Simulation summary

- CsLuO₂ (cesium lutetium oxide) [R3̄m, rhombohedral]: DFT (r2SCAN) formation enthalpy -2.89 eV per atom
- BaTiNb₂O₈ (barium titanium niobium oxide) [P3̄m1, trigonal]: MS0 (remark: doubtful: it includes the strain energy of another functional's geometry) formation enthalpy -3.07 eV per atom
- K2 Pb1 Se1 Te1 [P2₁/m, monoclinic]: DFT (r2SCAN) formation enthalpy -1.01 eV per atom
- SrPtO3 [Cmcm]: DFT (PBEsol) formation enthalpy -1.61 eV per atom
- ZrTiSi (zirconium titanium silicide) [P4/nmm, tetragonal]: mBEEF (remark: doubtful: it includes the strain energy of another functional's geometry) formation enthalpy -0.76 eV per atom
- Ca₆Mg₂N (calcium magnesium nitride) [Fm3̄m, cubic]: r2SCAN+D4 (remark: doubtful: it includes the strain energy of another functional's geometry) formation enthalpy -0.35 eV per atom
- MgSc₂Ir intermetallic [Fm3̄m, cubic]: AM05+SOC formation enthalpy -0.51 eV per atom
- Pb₂CdSn₂S₅ (lead cadmium tin sulfide) [R3̄m, rhombohedral]: PET-MAD-S 1.6 (machine-learned potential) formation enthalpy -0.59 eV per atom